DFT results

Task: estimate the r2SCAN meta-GGA result for Ga4IrRh2Y (R-3m).
Answer: computed band gap 0.00 eV

Task: estimate the HSE06 hybrid DFT result for Tl4WO5 (I4/m).
Answer: computed band gap 2.51 eV

Task: estimate the r2SCAN+U result for Co2Li4OF7 (Pc).
Answer: computed band gap 1.63 eV

Q: What does HSE06 hybrid DFT give for VPu2K2S6 (C2/m)?
A: The computed band gap is 0.43 eV.

Task: estimate the r2SCAN meta-GGA result for Sn8ZnLa4 (Pmm2).
Answer: computed band gap 0.00 eV

Q: What does HSE06 hybrid DFT give for MgCa2O3 (Immm)?
A: The computed band gap is 5.85 eV.

Task: estimate the HSE06 hybrid DFT result for CuAu-I ordered InGaAs2 (P-4m2).
Answer: computed band gap 0.71 eV
Measurements on Ga0.5In0.5As (alloy, F-43m) find a band gap of 0.72 eV (polycrystal, 300 K, direct, n = 5e16 to 2.5e18 cm-3, photoconductivity).

Task: estimate the r2SCAN+rVV10 result for PuTlH2Br8 (P-1).
Answer: computed band gap 0.56 eV